Computed values

1. MoW$_{3}$S$_{2}$Se$_{6}$, two-dimensional crystal, biaxial strain ε$_{∥}$ = +1%: r2SCAN+rVV10 calculated smallest direct gap 1.575 eV
2. Na$_{2}$TaNbO$_{6}$ (P4/mmm, No. 123), -1.5% equibiaxial strain in (001): LAK calculated smallest direct gap 2.777 eV